We ran HSE06+D3(BJ) on O_i near the a-Al2O3/1L-MoS2 interface (5.5 Å into the amorphous Al2O3 from interface 1, bonded to 2 Al + 1 O at charge +1, bonded to 3 Al at charge -2) (remark: one site in one model; a metastable level; its depth differs with its charge; this method missed its lab check) and found that its energy separation from the monolayer MoS2 VBM up to the (0/-1) transition level is 1.24 eV, its adiabatic (0/-1) trap level below the monolayer MoS2 conduction band is 0.88 eV, its (0/-1) charge transition level above the VBM of amorphous Al2O3 is 2.02 eV and its (0/-1) charge transition level below the CBM of amorphous Al2O3 is 3.41 eV.